Calculated properties

compound, space group, case, functional, remark, log10 of the vacancies per host atom needed to trap half of the Cl (100 °C), log10 of the vacancies per host atom needed to trap half of the Cl (400 °C), log10 of the vacancies per host atom needed to trap half of the Cl (800 °C)
gold (Au), #225, bound vacancy–chlorine pair, r²SCAN+rVV10 on rescaled r²SCAN geometries, "not checked against measurements; the small cell strains the interstitial, raising its energy", -37.2, -20.8, -13.2
NbN, P-6m2, Cl trapped at a vacancy of Nb, PBEsol on rescaled r²SCAN geometries, "not checked against measurements; the small cell strains the interstitial, raising its energy", -68.9, -38.4, -24.3
molybdenum mononitride (MoN), #62, Cl bound to the Mo vacancy, PBEsol on rescaled r²SCAN geometries, "not checked against measurements; the small cell strains the interstitial, raising its energy", -28.2, -15.9, -10.1
Nb2N, P-31m, Cl trapped at a vacancy of Nb, PBEsol on rescaled r²SCAN geometries, "not checked against measurements; the lowest interstitial has a host atom off its site, which may take a high barrier to reach; in the undisturbed crystal it would dissolve less, bind to vacancies more strongly and perhaps move faster", -49.2, -27.5, -17.4
Mo2C, Pbcn, Cl trapped at a vacancy of Mo, r²SCAN+rVV10 on rescaled r²SCAN geometries, "not checked against measurements; the lowest interstitial has a host atom off its site, which may take a high barrier to reach; in the undisturbed crystal it would dissolve less, bind to vacancies more strongly and perhaps move faster", -55.9, -31.1, -19.6
hafnium(IV) carbide (HfC), #225, Cl bound to the C vacancy, r²SCAN+rVV10 on rescaled r²SCAN geometries, not checked against measurements, -72.6, -39.7, -24.4